Relaxed structures from a DFT study of the gas-phase silylation Ta((CH3)3CN)(N(CH3)2)3 + SiHCl3 → Ta((CH3)3CN)(N(CH3)2)2(SiCl3) + HN(CH3)2

They can include metastable forms and fragments. Learned potentials proposed many of the starting structures.

A free molecule (8 C, 3 Cl, 21 H, 3 N, 1 Si and 1 Ta atoms, singlet), relaxed in ωB97X-D3(BJ):
37
pbc="F F F"
Ta 0.241 -0.729 0.105
C -0.117 3.201 0.492
H 0.953 3.139 0.238
H -0.238 2.962 1.561
H -0.453 4.238 0.329
C -0.923 2.22 -0.371
C -0.727 2.544 -1.859
H -1.091 3.559 -2.088
H 0.339 2.486 -2.127
H -1.275 1.823 -2.484
C -2.412 2.286 -0.003
H -2.99 1.584 -0.624
H -2.81 3.301 -0.163
H -2.559 2.015 1.054
N -0.448 0.877 -0.138
C 2.041 -2.019 2.176
H 1.591 -2.894 1.681
H 3.136 -2.09 2.044
H 1.818 -2.096 3.256
N 1.528 -0.776 1.618
C 2.1 0.392 2.274
H 1.874 0.39 3.356
H 1.696 1.312 1.833
H 3.199 0.405 2.155
C -2.439 -2.086 -0.786
H -2.771 -1.04 -0.815
H -2.551 -2.518 -1.797
H -3.103 -2.647 -0.102
N -1.057 -2.153 -0.346
C -0.541 -3.514 -0.285
H -1.054 -4.121 0.483
H -0.648 -4.021 -1.261
H 0.54 -3.515 -0.056
Cl 3.02 -2.359 -1.97
Si 1.872 -0.627 -1.891
Cl 1.033 -0.45 -3.763
Cl 3.226 0.922 -1.726

The products' complex (10 C, 3 Cl, 28 H, 4 N, 1 Si and 1 Ta atoms, singlet), relaxed in ωB97X-D3(BJ):
47
pbc="F F F"
Ta -0.167 -0.431 0.392
C -1.896 1.159 -2.831
H -2.712 1.416 -2.138
H -2.02 1.756 -3.749
H -1.979 0.093 -3.091
C -0.535 1.439 -2.18
C -0.437 2.917 -1.772
H 0.533 3.123 -1.292
H -1.236 3.17 -1.058
H -0.535 3.574 -2.651
C 0.596 1.076 -3.155
H 0.541 0.009 -3.419
H 0.527 1.673 -4.079
H 1.579 1.267 -2.695
N -0.39 0.617 -1.003
C 2.78 0.833 0.414
H 2.266 1.541 -0.249
H 3.858 0.819 0.177
H 2.638 1.167 1.449
N 2.184 -0.504 0.253
C 2.861 -1.504 1.097
H 3.932 -1.579 0.85
H 2.763 -1.212 2.151
H 2.399 -2.491 0.954
C -1.999 -2.153 1.843
H -2.71 -1.766 2.597
H -1.012 -2.227 2.335
H -2.289 -3.186 1.578
N -1.938 -1.294 0.674
C -3.173 -1.279 -0.079
H -3.456 -2.295 -0.41
H -3.061 -0.65 -0.969
H -4.003 -0.878 0.535
C -0.043 2.046 2.273
H -0.81 2.27 3.041
H 0.891 2.557 2.591
H -0.37 2.501 1.327
N 0.149 0.621 2.108
C 0.574 -0.019 3.332
H -0.159 0.122 4.151
H 1.548 0.37 3.699
H 0.695 -1.108 3.197
Cl -1.219 -2.97 -2.45
Si 0.237 -2.629 -1.019
H 2.317 -0.794 -0.714
Cl 0.257 -4.385 0.117
Cl 2.022 -2.784 -2.132

An intermediate (10 C, 3 Cl, 28 H, 4 N, 1 Si and 1 Ta atoms, singlet), relaxed in ωB97X-D3(BJ):
47
pbc="F F F"
Ta -0.345 -0.185 0.596
C 1.075 0.506 -3.174
H 0.486 -0.361 -3.506
H 1.312 1.116 -4.061
H 2.022 0.14 -2.746
C 0.295 1.334 -2.14
C -1.061 1.749 -2.73
H -1.634 2.348 -2.007
H -1.661 0.861 -2.982
H -0.923 2.347 -3.646
C 1.112 2.578 -1.755
H 2.077 2.279 -1.316
H 1.308 3.208 -2.638
H 0.571 3.176 -1.008
N 0.071 0.554 -0.947
C 1.684 -1.444 2.506
H 0.754 -1.581 3.075
H 2.364 -0.822 3.118
H 2.155 -2.44 2.397
N 1.44 -0.834 1.21
C 2.688 -0.69 0.479
H 3.414 -0.078 1.048
H 3.164 -1.676 0.3
H 2.509 -0.207 -0.488
C 0.052 -3.433 0.24
H -0.246 -4.42 -0.152
H -0.01 -3.446 1.335
H 1.091 -3.227 -0.049
N -0.814 -2.367 -0.293
C -0.821 -2.387 -1.766
H 0.189 -2.157 -2.126
H -1.506 -1.617 -2.139
H -1.128 -3.375 -2.151
C -1.2 2.682 1.284
H -2.132 2.945 1.817
H -0.47 3.498 1.451
H -1.431 2.639 0.212
N -0.681 1.41 1.745
C -0.412 1.432 3.17
H -1.33 1.627 3.754
H 0.327 2.22 3.415
H 0.001 0.475 3.516
Cl -4.004 0.839 2.862
Si -3.862 -0.97 1.802
H -1.761 -2.557 0.022
Cl -2.933 -0.112 -0.079
Cl -1.797 -1.577 2.542
